compound, space group, case, theory, result
La3Bi2S, P-3m1, "Se substituting for S, 1 in 4", HSE06 hybrid DFT, N(E) within ~0.4 eV of EF 0.291 states/eV per atom
Pd13Ag3, Amm2, -, HSEsol, N(E) within ~0.4 eV of EF 0.979 states/eV per atom
Fe6Ga2B, P31m, -, DFT (PBEsol), N(E) within ~0.4 eV of EF 0.746 states/eV per atom; electron spin polarization in an energy window around EF -31.21 %; highest spin moment of any atom 2.313 Bohr magnetons
HfZr2Pd4As4, P1, "neutral Pd vacancy (site 1 of 4), 33-atom cell", HSE06 hybrid DFT, N(E) within ~0.4 eV of EF 0.137 states/eV per atom
Zr3NbC2N2, P-6m2, "neutral Zr vacancy (next to 3 C and 3 N), 32-atom cell", BLYP, N(E) within ~0.4 eV of EF 0.306 states/eV per atom
Pd4Ag2Au, C2, -, v2-sregTM, N(E) within ~0.4 eV of EF 0.946 states/eV per atom
La2Pd4AuSb3, P-4m2, -, DFT (PBEsol), N(E) within ~0.4 eV of EF 0.471 states/eV per atom
ScRh6Ga5, Cmmm, -, r²SCAN+SOC, N(E) within ~0.4 eV of EF 0.342 states/eV per atom
Zr4CoNi, Cmme, -, DFT (PBEsol), N(E) within ~0.4 eV of EF 1.164 states/eV per atom
Cu5Hg2Al, Fmmm, -, WC, N(E) within ~0.4 eV of EF 0.240 states/eV per atom
Fe2Co, P-3m1, "Ni substituting for Co, 1 in 9", DFT (PBEsol), N(E) within ~0.4 eV of EF 0.887 states/eV per atom; electron spin polarization in an energy window around EF -34.74 %; total spin moment per cell 60.6 Bohr magnetons; highest spin moment of any atom 2.574 Bohr magnetons
NiAs-type AlP, P63/mmc, -, optB86b-vdW, N(E) within ~0.4 eV of EF 0.188 states/eV per atom